- tetragonal (P42/nmc) Hf0.5Zr0.5O2 with Lu on 6.25% of the cation sites and compensating vacancies on 1.56% of the O sites, clamped to the polar phase's (111) plane at +2% biaxial strain, in its own lowest orientation, one quasi-random Hf15Zr15Lu2O63 cell: r2SCAN+rVV10 (remark: the tetragonal cell is distorted, and is tetragonal only on average) cell volume divided by the number of cation sites 34.01 Å3, average in-plane normal stress, (σ1 + σ2)/2, tension positive 3.4 GPa
- Si-doped, O-deficient polar orthorhombic Pca2_1 ZrO₂ with Si on 6.25% of cation sites and uncompensated vacancies on 1.56% of O sites, stress-free, one quasi-random Zr30Si2O63 cell, lowest unconstrained path found for polarization reversal in 32 formula units: DFT (PBEsol) (remark: not checked against measurements; the saddle is unconfirmed; a path that begins at a vacancy wasn't tried) activation barrier for ferroelectric switching 83.8 meV per formula unit
- cubic C in #227, nitrogen–vacancy centre, charge -2, spin 1/2, about Cs symmetry: DD-PBE0 on HSE06 geometries total spin-up minus spin-down population of the C atoms 0.99 electrons, total spin-up minus spin-down population of the N atoms 0.01 electrons
- SiH(NMe2)3 adsorbed on 4H-SiC(0001), with one OH on each top Si atom, coverage 1.02 per nm², intact: HSE06-D3//r2SCAN+rVV10 (remark: not checked against measurements; an idealized termination) binding energy to the surface (negative if bound) -0.61 eV